Computed values

When CaMnSi [P4/nmm] is calculated with r²SCAN, the formation energy is -0.53 eV/atom.